Q: What does evGW0@PBEsol give for a neutral Ga-on-Li antisite (site 1 of 2) in Cs2Li3GaO4 (Ibam) (40-atom cell)?
A: The calculated widest gap near the Fermi level is 3.670 eV and the calculated gap between filled and empty levels is 3.670 eV.

Task: estimate the HSE06 hybrid DFT result for Cd(Hg) (2-fold site) in Hg3PI3 (Pm) (1 in 12).
Answer: calculated widest gap near the Fermi level 1.675 eV and calculated gap between filled and empty levels 1.675 eV

Q: What does HSE06 hybrid DFT give for Mo(Zn) in zinc-blende ZnS (F-43m) (1 in 16)?
A: The calculated widest gap near the Fermi level is 2.010 eV and the calculated gap between filled and empty levels is 1.411 eV.
Measurements on undoped ZnS (β, F-43m) find a band gap of 3.6 eV (0 K).

Q: What does HSE06 hybrid DFT give for Zn(In) (next to 1 P and 3 S) in In5P3S3 (Pm) (1 in 15) (remark: doubtful)?
A: The calculated widest gap near the Fermi level is 1.079 eV.

Task: estimate the vdW-DF2 result for GaInLi2Te4 (I-4).
Answer: calculated widest gap near the Fermi level 1.468 eV and calculated gap between filled and empty levels 1.468 eV

Task: estimate the DFT-LDA result for Al5GaSc2N8 (Cm).
Answer: calculated widest gap near the Fermi level 3.394 eV and calculated gap between filled and empty levels 3.394 eV

Q: What does DFT-LDA give for Hg(Ga) in GaInSe3 (C2/m) (1 in 6)?
A: The calculated widest gap near the Fermi level is 0.243 eV and the calculated gap between filled and empty levels is 0.000 eV.

Q: What does rVV10 give for Lu(Sr) in BiScSr2O6 (R-3) (1 in 8)?
A: The calculated widest gap near the Fermi level is 1.758 eV and the calculated gap between filled and empty levels is 0.000 eV.

Q: What does DFT (PBEsol) give for Ga(Zn) in ZnCd2SSe2 (Cmc21) (1 in 6)?
A: The calculated widest gap near the Fermi level is 0.801 eV and the calculated gap between filled and empty levels is 0.000 eV.

Task: estimate the HSE06 hybrid DFT result for V(Te)[0] (next to 3 Mo) in Mo3WS2Te6 (Imm2) (24-atom cell).
Answer: calculated widest gap near the Fermi level 0.497 eV, calculated gap between filled and empty levels 0.497 eV, net spin moment of the cell 2 μB and largest spin moment on one atom 0.925 μB

Q: What does RS-DDH give for Fr(i)[0] in Fr2HCl (R-3m) (28-atom cell) (remark: doubtful: the k-mesh, or the interpolation on it, may be too coarse)?
A: The calculated widest gap near the Fermi level is 3.824 eV.

Task: estimate the HSE06 hybrid DFT result for AlGa5Sb6 (Pmm2).
Answer: calculated widest gap near the Fermi level 0.987 eV and calculated gap between filled and empty levels 0.987 eV